DFT results

Sn₃Ga₄GeSe₄ in Cm, monoclinic was studied in HISS (remark: doubtful: it includes the strain energy of another functional's geometry), where its formation energy referenced to the R-3m phases of GaGeSe and GaSnSe equals 2.497 meV atom⁻¹.